{"compound": "InIr2Ca2", "system": "(100) film, about 10 Å thick (on the ordered crystal's own axes), with Ba for the outermost Ca", "method": "LDA", "DOS near E_F (about ±0.2 eV) [states/eV per atom]": 0.538}
{"compound": "SnPt6Zr", "space_group": "P4/mmm, No. 123", "system": "point defect Si_Sn, 1 in 4", "method": "GGA-PBEsol", "DOS near E_F (about ±0.4 eV) [states/eV per atom]": 0.319}
{"compound": "GaSBr", "space_group": "Pmn2_1, No. 31", "system": "point defect Pb_Ga, 1 in 8", "method": "MS0", "net magnetic moment of the simulation cell (spin only) [μB]": 1, "largest local spin magnetic moment μ_spin [μB]": 0.297}
{"compound": "SrSnO3 (strontium tin oxide)", "space_group": "P2_1/m, No. 11", "system": "point defect Vac_Sr⁰, 30-atom cell", "method": "r2SCAN+D3(BJ)-ATM", "net magnetic moment of the simulation cell (spin only) [μB]": 2, "largest local spin magnetic moment μ_spin [μB]": 0.572}